rock-salt MgO (100) deposited on tetragonal BaCu₂O₂ (101); r²SCAN+rVV10 with HSE06 band edges; valence band offset (film relative to the substrate) -1.28 eV; conduction band offset (film relative to the substrate) 2.83 eV
cubic ScAs (100)/tetragonal GeO₂ (100); r²SCAN+rVV10 with HSE06 band edges (remark: this method failed a lab check: a barrier's change between two metals on one substrate); n-type Schottky barrier height 0.676 eV; p-type Schottky barrier height 3.07 eV